Simulation summary

HSE06 run on monoclinic hafnia, La–H defect pair (La_Hf–H_i), charge +1, spin 1/2, about C1 symmetry, nucleus: O with 2 Hf at 2.05 to 2.10 Å, 1 O at 2.09 Å and 1 La at 2.34 Å, with the most spin finished: isotropic ¹⁷O hyperfine coupling a = -58.5 MHz, axial ¹⁷O hyperfine coupling b (A∥ = a + 2b) = -80.2 MHz, quadrupole coupling eQVzz/h of ¹⁷O = -8.05 MHz, field-gradient asymmetry η = 0.32, net spin on the atom (in its Voronoi cell) = 0.483 electrons, net s spin on the atom (in its PAW sphere) = 0.010 electrons
HSE06 run on α-aluminum oxide (space group R-3c), Cu interstitial, charge 0, spin 1/2, about C1 symmetry, nucleus: O with 3 Al at 1.80 to 1.89 Å and 1 Cu at 2.03 Å, 2.45 Å from the atom with the most spin (remark: this charge is never the stable one) finished: isotropic ¹⁷O hyperfine coupling a = -196 MHz, axial ¹⁷O hyperfine coupling b (A∥ = a + 2b) = -18.6 MHz, net spin on the atom (in its Voronoi cell) = 0.127 electrons, net s spin on the atom (in its PAW sphere) = 0.021 electrons, net p spin on the atom (in its PAW sphere) = 0.085 electrons
PBEsol on HSE06 geometries run on α-quartz silica (space group P3221), Sc incorporated on the Si sublattice, charge +1, spin 1, about C1 symmetry, nucleus: O with 2 Si at 1.61 Å, 2.57 Å from the atom with the most spin (remark: a lower, rearranged state exists) finished: isotropic ¹⁷O hyperfine coupling a = -9.18 MHz, axial ¹⁷O hyperfine coupling b (A∥ = a + 2b) = -4.66 MHz, quadrupole coupling eQVzz/h of ¹⁷O = -4.86 MHz, net spin on the atom (in its Voronoi cell) = 0.058 electrons